Computed values

| compound | system | theory | remark | result |
|---|---|---|---|---|
| activated complex for nitrogen diffusion into the (111) face of rhodium | the most weakly bound atom of an adsorbed layer of 10.6 N atoms/nm² (6 per cell), with the others left on the surface, between its most stable site on the surface and that up to 2.15 Å deep | rev-vdW-DF2 | the saddle leads to a state with a displaced host atom | vertical offset of N above the highest atoms of the clean substrate 0.28 Å; closest nitrogen–rhodium contact distance 1.86 Å; distance d_N–N to the nearest neighbouring N of the overlayer 2.51 Å; q_Bader(N) -0.71 e |
| subsurface interstitial N under the Si-terminated tetragonal MoSi2(112) surface | the most weakly bound atom of an adsorbed layer of 4.8 N atoms/nm² (4 per cell), with the others left on the surface, most stable site up to 2.15 Å deep | rev-vdW-DF2 | - | vertical offset of N above the highest atoms of the clean substrate -1.11 Å; closest nitrogen–silicon contact distance 1.72 Å; distance d_N–N to the nearest neighbouring N of the overlayer 2.60 Å; q_Bader(N) -1.98 e |